DFT results

* SrLiAs (space group No. 187): PET-OMat-S (machine-learned potential) compression modulus 36 GPa